Computed values

orthorhombic ZnNi2ScY (space group Imm2); MACE-MPA-0 (machine-learned potential); Voigt–Reuss–Hill shear modulus 32.70 GPa; Young's modulus (Voigt–Reuss–Hill average) 87.55 GPa; VRH Poisson's ratio 0.339; polycrystalline longitudinal elastic wave velocity vl 4.713 km/s; transverse wave speed cT in a polycrystalline solid 2.327 km/s; θD^el 300.1 K
trigonal Ta2ZrSiC4 (space group P3m1); PET-OMat-S (machine-learned potential); Voigt–Reuss–Hill shear modulus 59.45 GPa; Young's modulus (Voigt–Reuss–Hill average) 160.3 GPa; elastic constant C11 275.2 GPa; elastic constant C12 117.2 GPa; elastic constant C13 129.0 GPa; elastic constant C33 286.9 GPa
La5AsP3Sb (space group Cm); MACE-MPA-0 (machine-learned potential); Voigt–Reuss–Hill shear modulus 40.96 GPa; Young's modulus (Voigt–Reuss–Hill average) 100.6 GPa; frequency of the highest optical mode at Γ in the computed cell 238.2 1/cm; energy of mixing ΔE_mix (reference states: La5P4Sb and La5As4Sb, both in space group C2/m) 2.659 meV per atom; VRH Poisson's ratio 0.228; polycrystalline longitudinal elastic wave velocity vl 4.585 km/s
tetragonal ordered Y2Ni4Al0.5Ga0.5Ge3 (space group I-42m); PET-OMat-S (machine-learned potential); Voigt–Reuss–Hill shear modulus 45.88 GPa; Young's modulus (Voigt–Reuss–Hill average) 122.2 GPa; frequency of the highest optical mode at Γ in the computed cell 320.5 1/cm; energy of mixing ΔE_mix (reference states: Y2Ni4GaGe3 and Y2Ni4AlGe3, both in space group P-4m2) -0.337 meV per atom; VRH Poisson's ratio 0.332; polycrystalline longitudinal elastic wave velocity vl 5.089 km/s
Mg6MnO8 (space group Fm-3m); PET-OMat-S (machine-learned potential); Voigt–Reuss–Hill shear modulus 98.72 GPa; Young's modulus (Voigt–Reuss–Hill average) 238.3 GPa; elastic constant C11 244.3 GPa; elastic constant C12 81.04 GPa; elastic constant C44 112.1 GPa; VRH Poisson's ratio 0.207
orthorhombic Ni5Pt7Co3Mn (space group Imm2); MACE-MPA-0 (machine-learned potential); Voigt–Reuss–Hill shear modulus 93.20 GPa; Young's modulus (Voigt–Reuss–Hill average) 244.3 GPa; VRH Poisson's ratio 0.310
tetragonal ordered Ba0.5Ca0.5O (space group P4/mmm); r2SCAN; Voigt–Reuss–Hill shear modulus 48.94 GPa; Young's modulus (Voigt–Reuss–Hill average) 124.0 GPa; energy of mixing ΔE_mix (reference states: BaO and CaO, both in space group Fm-3m) 207.9 meV per atom; VRH Poisson's ratio 0.267; polycrystalline longitudinal elastic wave velocity vl 5.650 km/s; transverse wave speed cT in a polycrystalline solid 3.187 km/s
tetragonal PdCa3Ba (space group I4mm); PBEsol; Voigt–Reuss–Hill shear modulus 11.19 GPa; Young's modulus (Voigt–Reuss–Hill average) 28.15 GPa; elastic constant C11 44.89 GPa; elastic constant C12 12.79 GPa; elastic constant C13 9.80 GPa; elastic constant C33 26.34 GPa
orthorhombic ZnCaMg2O4 (space group Pmm2); PET-OMAD-S+D3(BJ) (machine-learned potential) (remark: doubtful: the cell is unstable against strain in DFT); Voigt–Reuss–Hill shear modulus 76.23 GPa; Young's modulus (Voigt–Reuss–Hill average) 195.9 GPa; VRH Poisson's ratio 0.285; polycrystalline longitudinal elastic wave velocity vl 7.573 km/s; transverse wave speed cT in a polycrystalline solid 4.154 km/s; θD^el 634.8 K
monoclinic MgKSbBr4Cl2 (space group C2); PBEsol; Voigt–Reuss–Hill shear modulus 5.53 GPa; Young's modulus (Voigt–Reuss–Hill average) 14.70 GPa; frequency of the highest optical mode at Γ in the computed cell 285.9 1/cm; energy of mixing ΔE_mix (reference states: KMgSbCl6 and KMgSbBr6, both in space group P312) -0.116 meV per atom; VRH Poisson's ratio 0.330; polycrystalline longitudinal elastic wave velocity vl 2.578 km/s
Ag4In4Se3S5 (space group P1); MACE-MPA-0 (machine-learned potential); Voigt–Reuss–Hill shear modulus 13.04 GPa; Young's modulus (Voigt–Reuss–Hill average) 35.68 GPa; frequency of the highest optical mode at Γ in the computed cell 298.1 1/cm; energy of mixing ΔE_mix (reference states: AgInS2 and AgInSe2, both in space group Pna21) 3.736 meV per atom; VRH Poisson's ratio 0.368; polycrystalline longitudinal elastic wave velocity vl 3.538 km/s
orthorhombic InWO4 (space group Pmmm); PET-OMAD-S (machine-learned potential); Voigt–Reuss–Hill shear modulus 77.68 GPa; Young's modulus (Voigt–Reuss–Hill average) 204.4 GPa; frequency of the highest optical mode at Γ in the computed cell 815.5 1/cm; VRH Poisson's ratio 0.316; polycrystalline longitudinal elastic wave velocity vl 5.929 km/s; transverse wave speed cT in a polycrystalline solid 3.076 km/s
Zn4SSe2Te (space group R3m); MACE-MPA-0 (machine-learned potential); Voigt–Reuss–Hill shear modulus 23.65 GPa; Young's modulus (Voigt–Reuss–Hill average) 61.64 GPa; elastic constant C11 87.74 GPa; elastic constant C12 34.69 GPa; elastic constant C13 30.11 GPa; elastic constant C33 104.9 GPa
tetragonal Ag2NaPS4 (space group I-42m); PET-OMat-S (machine-learned potential); Voigt–Reuss–Hill shear modulus 15.30 GPa; Young's modulus (Voigt–Reuss–Hill average) 40.89 GPa; elastic constant C11 65.46 GPa; elastic constant C12 34.33 GPa; elastic constant C13 33.02 GPa; elastic constant C33 48.12 GPa
triclinic Cd2AgCu3Ge2S2Te6 (space group P1); MACE-MPA-0 (machine-learned potential); Voigt–Reuss–Hill shear modulus 14.84 GPa; Young's modulus (Voigt–Reuss–Hill average) 39.91 GPa; frequency of the highest optical mode at Γ in the computed cell 283.7 1/cm; energy of mixing ΔE_mix (reference states: Cu2CdGeSTe3 and Ag2CdGeSTe3, both in space group Cm) 2.621 meV per atom; VRH Poisson's ratio 0.344; polycrystalline longitudinal elastic wave velocity vl 3.361 km/s
triclinic Cd2Mg2AsSe2I (space group P1); PET-OMat-S (machine-learned potential); Voigt–Reuss–Hill shear modulus 13.65 GPa; Young's modulus (Voigt–Reuss–Hill average) 36.23 GPa; frequency of the highest optical mode at Γ in the computed cell 294.1 1/cm; energy of mixing ΔE_mix (reference states: Cd4AsSe2I and Mg4AsSe2I, both in space group I-4) -8.195 meV per atom; VRH Poisson's ratio 0.327; polycrystalline longitudinal elastic wave velocity vl 3.534 km/s